Simulation summary

Compound; Symmetry; Case; Method; Remark; Isotropic hf interaction constant a of ⁶⁹Ga [MHz]; b(⁶⁹Ga) (axial hf term, A∥ = a + 2b) [MHz]
ordered Hf₀.₅Zr₀.₅O₂; Pc, No. 7; Ga_Hf–Ta_Hf center, polar orthorhombic phase, Hf and Zr in alternate (001) planes, charge -1, spin 1/2, about C1 symmetry, nucleus: Ga with 6 O at 1.94 to 2.24 Å, part of the defect, 3.69 Å from the atom with the most spin; r²SCAN on HSE06 geometries; "the isotropic part lacks core polarization; in a test radical the isotropic part was over 25% off the all-electron value"; 11.0; 0.37
β-Ga₂O₃; -; Al_Ga–Mg_Ga center, charge 0, spin 1/2, on the Ga site with 6 O at a mean 2.00 Å and the Ga site with 6 O at a mean 2.00 Å, about C1 symmetry, nucleus: Ga with 4 O at 1.81 to 1.86 Å, 3.23 Å from the atom with the most spin; PBEsol on HSE06 geometries; the isotropic part lacks core polarization; -20.2; 0.71
rutile GeO2; P42/mnm; Al on Ge's site next to Ga on Ge's site, charge 0, spin 1, about Cs symmetry, nucleus: Ga with 6 O at 1.87 to 2.06 Å, part of the defect, 2.06 Å from the atom with the most spin; PBEsol on HSE06 geometries; "not a gapped ground state in this method; the isotropic part lacks core polarization"; -31.3; -0.46
zinc-blende GaAs; F-43m; O on As's site next to interstitial H, charge +1, spin 1/2, about Cs symmetry, nucleus: Ga with 4 As at 2.45 Å, 3.93 Å from the atom with the most spin, mean of 2 alike; DD-PBE0 on HSE06 geometries; "this charge is never the stable one; the isotropic part lacks core polarization"; 74.3; 5.45